Calculated properties

- C₁₈H₁₄N₂O₂Se₂ (P2₁/c, #14): SevenNet-0+D3(BJ) (machine-learned potential) shear modulus (VRH average) 5.96 GPa, Hill Young's modulus EH 16.08 GPa, VRH Poisson's ratio 0.349
- Ga₄Ba₃Ge₂ (C2/m, #12): SevenNet-l3i5 (machine-learned potential) shear modulus (VRH average) 16.43 GPa, Hill Young's modulus EH 42.84 GPa, VRH Poisson's ratio 0.304, polycrystalline longitudinal sound velocity 3.310 km s⁻¹, transverse elastic wave velocity in the polycrystal 1.758 km s⁻¹, Debye temperature from elastic constants 190.3 K
- TlCuS₂ (P4̄m2, #115): MACE-MPA-0 (machine-learned potential) shear modulus (VRH average) 17.40 GPa, Hill Young's modulus EH 46.96 GPa, C11 82.98 GPa, C12 30.43 GPa, C13 42.44 GPa, C33 70.85 GPa
- AgNb₃ (P4/nmm, #129): PET-OMat-S (machine-learned potential) shear modulus (VRH average) 25.74 GPa, Hill Young's modulus EH 72.87 GPa, C11 198.2 GPa, C12 129.7 GPa, C13 113.5 GPa, C33 185.8 GPa
- VMgI₄ (P2/m, #10): BEEF-vdW shear modulus (VRH average) 7.53 GPa, Hill Young's modulus EH 19.14 GPa, largest local spin magnetic moment μ_spin 2.681 Bohr magnetons, VRH Poisson's ratio 0.271
- Pd₃Mn₃Fe (Cm, #8): PET-OMat-S (machine-learned potential) (remark: not the ground state) shear modulus (VRH average) 46.28 GPa, Hill Young's modulus EH 123.0 GPa, VRH Poisson's ratio 0.329, polycrystalline longitudinal sound velocity 4.479 km s⁻¹, transverse elastic wave velocity in the polycrystal 2.264 km s⁻¹, Debye temperature from elastic constants 312.1 K
- In5Al3As4Sb4 (R3m): PET-OMAD-S (machine-learned potential) shear modulus (VRH average) 23.24 GPa, Hill Young's modulus EH 60.33 GPa, C11 84.74 GPa, C12 33.44 GPa, C13 29.59 GPa, C33 93.33 GPa
- Fe3IrSi4 (R3): PET-OMat-S (machine-learned potential) shear modulus (VRH average) 107.0 GPa, Hill Young's modulus EH 272.7 GPa, C11 347.6 GPa, C12 129.6 GPa, C13 114.4 GPa, C33 402.0 GPa
- Cs2FeSe2 (Ibam): PET-OMat-S (machine-learned potential) shear modulus (VRH average) 7.54 GPa, Hill Young's modulus EH 19.37 GPa, VRH Poisson's ratio 0.285, polycrystalline longitudinal sound velocity 2.404 km s⁻¹, transverse elastic wave velocity in the polycrystal 1.319 km s⁻¹, Debye temperature from elastic constants 131.7 K
- Zr3TaSi2 (P-3m1): PET-OMat-S (machine-learned potential) shear modulus (VRH average) 38.89 GPa, Hill Young's modulus EH 106.3 GPa, C11 190.2 GPa, C12 141.7 GPa, C13 72.17 GPa, C33 248.9 GPa
- ordered YPt₅In₁.₅Ga₀.₅ (Amm2, #38): PET-OMat-S (machine-learned potential) shear modulus (VRH average) 49.84 GPa, Hill Young's modulus EH 135.2 GPa, VRH Poisson's ratio 0.356, polycrystalline longitudinal sound velocity 3.845 km s⁻¹, transverse elastic wave velocity in the polycrystal 1.816 km s⁻¹, Debye temperature from elastic constants 234.5 K
- SnWBa₄O₈ (P4/mmm, #123): MACE-MPA-0 (machine-learned potential) shear modulus (VRH average) 48.27 GPa, Hill Young's modulus EH 123.2 GPa, C11 159.0 GPa, C12 45.23 GPa, C13 63.53 GPa, C33 165.6 GPa